{"compound": "distorted-rutile NbO2", "space_group": "I4_1/a", "system": "biaxially strained by -0.5% in the (001) plane", "method": "HSE", "calculated band gap [eV]": 1.51, "expt.": "unstrained NbO2 (I41/a): band gap = 0.88 eV"}
{"compound": "ZnBeSi2As4", "space_group": "I-4", "method": "PBEsol+D3(BJ)", "calculated band gap [eV]": 1.05}